Simulation summary

- CeTe (cerium monotelluride) (Fm-3m, cubic): r²SCAN+rVV10 DOS at the Fermi level 1.01 per eV per atom
- ZrVPd6 (P4/mmm): DFT-r2SCAN DOS at the Fermi level 0.28 per eV per atom
- Ta$_{2}$Ru$_{2}$SbAs (Pm, monoclinic): DFT-r2SCAN C44 76.5 GPa, C55 71.8 GPa, C66 71.4 GPa, C15 0.0 GPa, C25 7.6 GPa, C35 -7.0 GPa
- NdIrH$_{6}$ (R-3m, rhombohedral): r²SCAN shifted to the HSE06 gap long-wavelength index of refraction 2.48, electronic contribution to the dielectric constant 6.13, n at 589 nm 2.60, zero-frequency electronic birefringence Δn(0) 0.037, optical birefringence at 589 nm 0.048, V-number 16
- Hf$_{6}$Co$_{5}$Pt (Cmmm, orthorhombic): DFT-r2SCAN magnetization M 0.52 μB/atom
- Ruddlesden-Popper Sr$_{3}$Fe$_{2}$O$_{6}$: r²SCAN+U hydrostatic pressure coefficient of the energy gap -6.6 meV/GPa, calculated bandgap volume deformation potential α$_{V}$ 0.80 eV, calculated logarithmic volume derivative of the minimum direct bandgap -1.94 eV, d ln μ/d ln V of the magnetic moment μ 0.14, bulk modulus (K) 121 GPa
- β-Mn-type Pd$_{3}$Ag$_{2}$S: DFT-r2SCAN interband ε$_{2}$ at 0.5 eV 19, interband ε$_{2}$ at 0.75 eV 19, interband ε$_{2}$ at 1 eV 34, interband ε$_{2}$ at 1.25 eV 29, interband ε$_{2}$ at 1.5 eV 18, interband ε$_{2}$ at 2 eV 13
- CaAgP (P2$_{1}$/m, monoclinic): DFT-r2SCAN incompressibility 73 GPa